{"formula": "wurtzite GaN", "sg": "P63mc", "case": "defect pair of Zn incorporated on the Ga sublattice and Cd incorporated on the Ga sublattice (ZnGa–CdGa), charge -1, spin 1/2, about C1 symmetry, nucleus: Ga with 4 N at 1.92 to 1.95 Å, 3.54 Å from the atom with the most spin", "xc": "PBEsol on HSE06 geometries", "quadrupole coupling eQVzz/h of ⁶⁹Ga [MHz]": -6.96, "net spin on the atom (in its Voronoi cell) [electrons]": -0.001}
{"formula": "monoclinic Ga2O3", "case": "defect pair of Li incorporated on the Ga sublattice and Cl incorporated on the O sublattice (LiGa–ClO), charge +1, spin 1, on the Ga site with 4 O at a mean 1.84 Å and the O site with 3 Ga at a mean 1.91 Å, about Cs symmetry, nucleus: Ga with 4 O at 1.83 to 1.86 Å, 3.19 Å from the atom with the most spin, mean of 2 alike", "xc": "PBEsol on HSE06 geometries", "quadrupole coupling eQVzz/h of ⁶⁹Ga [MHz]": 18.0, "net spin on the atom (in its Voronoi cell) [electrons]": -0.002}